First-principles data

Within AM05, chromium replacing iridium (Cr_Ir) in CaIrO₃ (space group P6₃22) (site fraction 1/6) is found to have a mean density of states in a window of roughly ±0.4 eV centred on E_F of 0.419 states/eV per atom, an electron spin polarization in an energy window around E_F of -23.49 %, a total magnetization of the cell of 0.599 μ_B and a maximum site-projected spin moment of 1.603 μ_B.

Within WC, a HfTi₂SiO₈(010) slab (space group Imm2) (9.7-Å-thick slab) is found to have an IP of 6.98 eV.

InGaAlSb₃ (space group Amm2) was studied in PET-OMat-S (machine-learned potential), where its E_f equals 0.06 eV/atom.

Pd substituting for Ni in Fe2PtNiN (space group P4/mmm) (1 in 6) was studied in r²SCAN, where its mean density of states in a window of roughly ±0.4 eV centred on E_F equals 0.573 states/eV per atom, its electron spin polarization in an energy window around E_F equals -66.12 %, its total magnetization of the cell equals 39.87 μ_B and its maximum site-projected spin moment equals 2.902 μ_B.

Within BEEF-vdW, Au substituting for Pt in SrPt4Ge12 (space group Im-3) (25% Au) (remark: doubtful: the average over energy may be far from the value at the Fermi level itself, and can even change the other way) is found to have a mean density of states in a window of roughly ±0.4 eV centred on E_F of 0.467 states/eV per atom.

Within DD-r²SCANH, FrLuO₂ (space group P6₃/mmc) is found to have a theoretical widest gap in the density of states around E_F of 4.689 eV and a theoretical E_LUMO − E_HOMO of 4.689 eV.

Within r²SCAN, a neutral vacant zinc site (Va_Zn) in Zn₃Ga₅ (space group R3̄m) (supercell of 32 atoms) is found to have an average outward relaxation of the first-neighbor shell around the defect of -0.059 Å and a maximum atomic displacement in the host lattice of 0.243 Å.

Ni3Fe3Cu2 (space group Cmmm) was studied in r²SCAN, where its Poisson's ratio (Voigt–Reuss–Hill average) equals 0.317, its isotropic aggregate V_P equals 5.793 km s⁻¹, its isotropic aggregate V_S equals 3.001 km s⁻¹ and its Debye characteristic temperature from elastic data equals 445.9 K.